Calculated properties

TiMoAl2 (space group Imm2, No. 44) / mBEEF (remark: doubtful: the average over energy may be far from the value at the Fermi level itself, and can even change the other way) / density of electronic states g(E) within roughly 0.2 eV on either side of the Fermi level: 0.691 states/eV per atom
HgBi2 (space group P-3m1) / LDA (remark: doubtful) / avg. Fermi velocity vF: 6.569 10⁵ m/s
WMo7N4 (space group Pmm2), neutral W-on-Mo antisite (site 7 of 7), 24-atom cell, from the pure elements / r2SCAN / formation energy: 0.39 eV
Mg8LaSb6 (space group R-3, No. 148), (10-11) surface, 13.3 Å thick film / HSE06 / calculated E_gap: 0.00 eV
Ta2WSi2 (space group P4/mbm, No. 127) / HSE06 (remark: doubtful: it includes the strain energy of another functional's geometry) / ΔHf: -0.49 eV/atom
GaAl7N8 (space group Fmm2), neutral Al vacancy (site 2 of 4), 48-atom cell, from the pure elements / PBEsol (remark: doubtful) / formation energy: 8.07 eV
Hf6PdIn2 (space group P-62m) / r2SCAN+SOC / density of electronic states g(E) within roughly 0.4 eV on either side of the Fermi level: 0.851 states/eV per atom
Zr2AuAg (space group I4/mmm, No. 139) / PET-MAD-S 1.6 (machine-learned potential) / lowest zone-center optical phonon frequency (negative if imaginary): 92.30 cm^-1
Zr2Ni4GaSb (space group C2/m, No. 12) / HSE06 / density of electronic states g(E) within roughly 0.4 eV on either side of the Fermi level: 0.388 states/eV per atom
V5Cr4 (space group I4/mmm, No. 139) / MACE-MPA-0 (machine-learned potential) / lowest zone-center optical phonon frequency (negative if imaginary): 157.5 cm^-1
AgNiSO4F (space group P-1), neutral F vacancy, 32-atom cell / r2SCAN+rVV10 / calculated widest gap in the density of states around EF: 0.830 eV / calculated E_gap (HOMO-LUMO): 0.108 eV
RhTeS2 (space group R-3m, No. 166) / GAM / density of electronic states g(E) within roughly 0.2 eV on either side of the Fermi level: 0.328 states/eV per atom / avg. Fermi velocity vF: 5.733 10⁵ m/s